Simulation summary

compound & system & theory & remark & ⁷¹Ga quadrupolar coupling constant C_Q [MHz] \\
\hline
melt-quenched amorphous InGaZnO$_4$ (quench rate 270 K/ps) & Ga atom (bonded to 4 O; 3.65 Å from the defect) at interstitial H (charge +1; as a hydroxyl; nearest metals Ga at 2.3 Å, Zn at 2.5 Å, Zn at 2.7 Å, In at 2.8 Å and In at 3.5 Å) & LAK on r2SCAN geometries & such values missed their lab check; a learned potential made the glass; includes a lasting rearrangement of the glass & 10.5 \\